W2SSe3 [C2/m] by MACE-MPA-0+D3(BJ) (machine-learned potential) => average volume per atom 19.9 Å3/atom
rhombohedral MgGeN2 [R3m] by DFT-r2SCAN (remark: doubtful) => directionally averaged hole effective mass (harmonic mean) 0.556 m₀